Calculated properties

Q: What does DFT-r2SCAN give for tetragonal AsNi5Zn2 [I4/mmm]?
A: The unscreened intraband plasma energy is 4.12 eV, the smallest principal value of unscreened ħω_p is 3.98 eV, the lowest plasmon frequency is 17.21 eV, the plasmonic figure of merit −ε′/ε″ at 633 nm is 0.56, the α_s (opaque sample) is 37 % and the visible transmittance T_vis at a film thickness of 10 nm is 29 %.

Task: estimate the r2SCAN+rVV10 shifted to the HSE06 gap result for Ta2OTe4Br10 [P-1].
Answer: refractive index for 589 nm light polarised at an angle of 37° to the b-axis 2.18, refractive index n at 23° from [100] (λ = 589 nm) 2.56 and refractive index (589 nm, 51° from c) 2.90

Q: What does DFT-r2SCAN give for tetragonal Au4NbZn3 [P4/mmm]?
A: The 4d orbital population per Nb atom (occupied states) is 4.4, the occupied Nb 4d band centre relative to E_F is -2.23 eV, the 5d orbital population per Au atom (occupied states) is 9.7, the occupied Au 5d band centre relative to E_F is -5.16 eV, the 3d orbital population per Zn atom (occupied states) is 10 and the occupied Zn 3d band centre relative to E_F is -7.89 eV.

Task: estimate the DFT-r2SCAN result for rhombohedral Gd2GeMgO6 [R-3].
Answer: formation energy from the elements -3.1 eV per atom

Q: What does DFT-r2SCAN give for MgZr(BO3)2 [R-3]?
A: The electric field gradient V_zz at Mg is -0.43 ×10²¹ V/m², the electric field gradient asymmetry η at the magnesium nucleus is 0.00, the magnitude of C_Q(Mg) is 2.07 MHz, the highest Mg NQR frequency is 0.620 MHz, the electric field gradient V_zz at Zr is -5.83 ×10²¹ V/m² and the electric field gradient asymmetry η at the zirconium nucleus is 0.00.

Task: estimate the DFT-r2SCAN result for rhombohedral C3Mn17Y2 [R3].
Answer: average Bader volume per Y atom 14.8 Å^3, average Bader volume per Mn atom 14.0 Å^3 and average Bader volume per C atom 12.2 Å^3

Task: estimate the DFT-r2SCAN result for NpZr3N6 [R-3].
Answer: electric field gradient V_zz at Zr -9.55 ×10²¹ V/m², electric field gradient asymmetry η at the zirconium nucleus 0.47, magnitude of C_Q(Zr) 40.6 MHz and highest Zr NQR frequency 11.7 MHz

Task: estimate the DFT-r2SCAN result for orthorhombic Ga4Sc3 [Immm].
Answer: density of electronic states at ε_F 0.48 per eV per atom

Q: What does DFT-r2SCAN give for orthorhombic Cu2YZn5 [Immm] (remark: metallic, and in good metals electrons carry most of the heat)?
A: The ratio of bulk modulus to shear modulus is 3.15, the longitudinal elastic wave velocity (v_l) is 4.34 km/s, the shear-wave speed c_s is 2.05 km/s, the average sound velocity is 2.31 km/s, the T_Debye is 274 K and the minimum lattice thermal conductivity κ_min is 0.75 W m⁻¹ K⁻¹.

Q: What does r2SCAN+U give for trigonal F6PuRb2 [P-3m1]?
A: The net magnetization is 0.28 T.

Task: estimate the DFT-r2SCAN result for tetragonal HfMn2Nb [P4/mmm].
Answer: ρλ along the worst axis 33.5 ×10⁻¹⁶ Ω m²

Q: What does DFT-r2SCAN give for SrHfPt2 [P4/mmm]?
A: The hyperbolic spectral bandwidth Δ(ħω) is 0.13 eV and the mean interband ε″ (800–2500 nm) is 30.